Simulation summary

Formula  Symmetry  Case  Functional  Remark  Result
tetragonal AgHg₂GaSe₄  No. 121  -  PET-OMat-S (machine-learned potential)  -  energy of formation -0.3 eV per atom
monoclinic MnCrAlB₂  No. 12  -  DFT-LDA  -  density of states within about 0.4 eV of the Fermi level 0.487 states/eV per atom
cubic Ti₂AgGa  No. 225  -  PET-MAD-S 1.6 (machine-learned potential)  -  energy of formation -0.1 eV per atom
trigonal TaTi₅C₄Si₂  No. 156  -  r2SCAN meta-GGA  -  density of states within about 0.4 eV of the Fermi level 0.293 states/eV per atom
Hf4IrAg  P4/mmm  -  r2SCAN+SOC  -  density of states within about 0.4 eV of the Fermi level 0.531 states/eV per atom
FePdPt2  P4/mmm  -0.75% uniaxial strain along [110]  DFT (PBEsol)  -  net moment 1.1 μB per atom
orthorhombic Al₃BP₃As  No. 25  +1.5% biaxial strain parallel to (001), zero out-of-plane strain  r2SCAN meta-GGA  doubtful  static permittivity 10
tetragonal CdMg₂SeTe₂  No. 119  -  HSE06 hybrid DFT  -  mean electron mass 0.16 electron masses